Simulation summary

Crystal, Space group, Method, Imaginary part of the interband dielectric function averaged over 800–2500 nm, ⟨σ_abs⟩/V over the 700–1350 nm band for a small sphere in H₂O [μm² per μm³], ⟨σ_abs⟩/V over the 400–700 nm band for a small sphere in H₂O [μm² per μm³]
MgPtSi, Pnma, r2SCAN, 27.0, 4.9, 21.7
As4 Ca1 K1 Rh4, "Cmmm, orthorhombic", r2SCAN, 19.7, 9.2, 18.1
Li2 Pt1 Sn1, "F4̄3m, cubic", r2SCAN, 16.4, 1.8, 47.7
CaNiCu4, P-6m2, r2SCAN, 35.9, 5.4, 20.0
Ba1 K1 O6 Sb2, "Fm3̄m, cubic", r2SCAN, 0.0, 52.2, 2.3
Ir1 P2 Pd6 Pt9, "C2/m, monoclinic", r2SCAN, 78.3, 2.9, 14.1
Te4 Zr5, "I4/m, tetragonal", r2SCAN, 30.4, 7.3, 19.8
Cs1 Ru2 Sb2, "I4/mmm, tetragonal", r2SCAN, 10.0, 6.0, 17.2
Ga1 Ir1 Li1, "P6₃/mmc, hexagonal", r2SCAN, 22.4, 6.1, 21.9
Ag12 Al2 Cd3 Mg3, "R32, rhombohedral", r2SCAN, 68.5, 2.5, 11.7
Cu3FeS8, R-3, r2SCAN, 10.9, 11.9, 12.4
Ge1 Mg1 Ru1, "P4/nmm, tetragonal", r2SCAN, 15.9, 3.5, 16.8
AgAl, P213, r2SCAN, 64.7, 2.1, 7.3
Na9Li16Lu6Ir5, P4/mmm, r2SCAN, 14.1, 2.8, 76.1
In2 Li1 Ru1, "Fm3̄m, cubic", r2SCAN, 25.3, 5.9, 26.5
Sc1 Sn1, "I4₁/amd, tetragonal", r2SCAN, 24.2, 4.4, 10.2
Hg2 Mg1, "I4/mmm, tetragonal", r2SCAN, 47.5, 2.6, 8.3
Ag1 P1 Pd5, "P4/mmm, tetragonal", r2SCAN, 34.7, 5.1, 17.7
NbMoSeS2, P-1, r2SCAN, 10.2, 4.0, 9.0
K2 Mg1 Pd2, "P4/nmm, tetragonal", r2SCAN, 10.7, 14.3, 66.1
Ir4 Mg1 Rh4, "P3̄m1, trigonal", r2SCAN, 89.9, 1.7, 8.4
Ac1 As2 Ni2, "I4/mmm, tetragonal", r2SCAN, 27.7, 7.9, 21.3
FeSi-type AuBe, -, r2SCAN, 40.9, 2.7, 18.6
Li2Sc2Zr2Pt5, I4/mmm, r2SCAN, 34.5, 6.6, 23.8